First-principles data

At the HISS level, Nb substituting for Hf near the a-HfO2/a-SiO2 interface (interface 2, depth 0.2 Å into a-HfO2, 7 oxygen neighbors) (remark: one site in one model; a metastable level in HSE06; not converged with the cell's size; the same calculation in HSE06 missed its lab check) shows a (-1/-2) charge transition level above the VBM of amorphous HfO2 of 5.27 eV.

At the optB86b-vdW on r²SCAN geometries level, Os migration by the vacancy mechanism in OsAl (space group Pm-3m) (self-diffusion) (remark: not checked against measurements; an upper bound; activation energies built on it missed their lab check) shows an E_m (3D) of 2.78 eV.

According to r²SCAN+rVV10//rev-vdW-DF2, Ni(CH2CHCH2)Cp adsorbed on Ni/Si-terminated NiSi(111) precovered with 4.3 I per nm² (supercell area of 1.16 nm²) (remark: the same calculation in rev-vdW-DF2 missed its lab check on clean surfaces; it binds differently on the clean surface) has a change in E_ads with respect to the pristine surface (positive = less strongly bound) of 1.16 eV.

According to DFT-HSE06, niobium substituting for gallium in monoclinic Ga2O3 (Ga site, CN = 6 (O), d_avg = 2.00 Å, M = 0 μB (q = +2), 1 μB (q = +1)) has a mass-weighted lattice relaxation ΔQ between the +2 and +1 charge states of 1.88 amu^½ Å and a maximum displacement of any atom between the q = +2 and q = +1 geometries of 0.12 angstrom.

According to r²SCAN ΔSCF on r²SCAN+rVV10 geometries, a surface O atom (bonded to Si, and to Ta of the adsorbate; accepting an H bond from N; level with the adsorbate-free surface's top heavy atom) beside intact adsorbed TaCl5 on β-Si3N4(0001) surface with 6.0 OH and 6.0 NH groups per nm² (at a coverage of 0.67/nm²) (remark: its lab check passed, but had no case like this; the surface is metastable, as it has a lower form; a bond of the surface opens) has an O 1s core-level binding energy (CLBE, from the surface's pre-adsorption vacuum level, aligned to one measured peak) of 536.63 eV.

According to TASK, a Si vacancy with added 3 H near the interface of pseudomorphic Si0.75Ge0.25 on Si(001) (in the Si0.75Ge0.25, 3.4 Å away from interface 1) (remark: one site in one model; shallow levels aren't counted) has a preferred charge state in the p-type limit (Fermi level at the Si0.75Ge0.25 VBM) of 0.00 e and a favored charge state under n-type-limit conditions, E_F = E_C of Si0.75Ge0.25 of -1 e.

According to r²SCAN with HSE06 band edges, manganese substituting for zirconium in HfZrO4 (space group P-1, No. 2) (chemically ordered alloy, growth conditions giving the lowest formation energy, Δμ(Mn) = -4 eV, Δμ(Zr) = -9.04 eV with respect to elemental Mn and Zr) (remark: not checked against measurements) has a charge-state +1 formation energy (E_F at the VB maximum) of 0.77 eV, a charge-state 0 formation energy (E_F at the VB maximum) of 1.40 eV, a charge-state -1 formation energy (E_F at the VB maximum) of 3.76 eV, a charge-state -2 formation energy (E_F at the VB maximum) of 6.77 eV and an E_form (E_F at midgap) of 1.07 eV.

According to B3LYP-D4/C-PCM, the first transition state in the aqueous cleavage of the Sc-N bond of Sc(OH)F(H2O)-NHSc(OH)2(H2O) (a cluster model of ScN) by H2O2 (keeping its O-O bond) (3 further explicit waters, etchant at 1 mol/L, a path on which the metal first binds the new group; at this point: Sc-O forms and H transfer) has a Sc–N(leaving group) distance of 2.162 angstrom, a magnitude of the imaginary frequency ν‡ of 110 cm⁻¹, an incipient Sc–O bond length of 2.712 angstrom and a ∠(incoming group···central atom–leaving group) of 73 degrees.

At the PBEsol on HSE06 geometries level, Sb on La's site in hexagonal La2O3 (space group P-3m1) (charge -1, spin 1/2, about Cs symmetry, nucleus: Sb with 3 O at 2.04 to 2.17 Å, part of the defect and with the most spin) (remark: this charge is never the stable one; the isotropic part lacks core polarization; in a test radical the isotropic part was over 25% off the all-electron value) shows an isotropic HFCC a_iso of antimony-121 of 228 MHz and a b(¹²¹Sb) (hyperfine convention A∥ = a + 2b) of 347 MHz.

At the DD-PBE0 on HSE06 geometries level, zinc substituting for tin in rutile SnO2 (space group P42/mnm, No. 136) (charge +2, S = 2, approximately C2v symmetry) (remark: a lower, rearranged state exists) shows a total spin population on the O atoms of 4.05 electrons, a total spin population on the Sn atoms of -0.06 electrons and a total spin population on the Zn atoms of 0.01 electrons.

At the PBE0-D3(BJ) on r²SCAN+rVV10 geometries level, the reaction Ta-N + NH3 → Ta-NH2 + H-N of one molecule with one Ta-N bond in amorphous Ta3N5 (at one 2.2 Å bond picked for a low transition state and for a low product, with the attacked Ta bonded to 6 N, and the leaving N to 3 Ta at angles of 94° and 172° to the bond) (remark: barely checked against measurements; a learned potential made the glass; other bonds change too; probably about 0.2 eV too low, to judge by coupled cluster on molecules; the search is unsure in glasses with a metal; next to no barrier is left with zero-point energy; the attacked bond doesn't fully break) shows an activation energy E_a from the lowest-energy pre-reaction state at the bond of 0.06 eV.

According to DFT-r2SCAN, a C DB backed by three Si atoms near the interface of SiO2 with the polar faces of 4H-SiC, interface model 3 (0.8 Å into the 4H-SiC from interface 2, the C face, (000-1), of 4H-SiC against SiO2, total charge 0, reaction: C• + H2 → C-H + H) (remark: one path at one site in one model; the same calculation in HSE06 missed its lab check) has a forward barrier height of 0.21 eV and a ΔE = E_final − E_initial of 0.03 eV.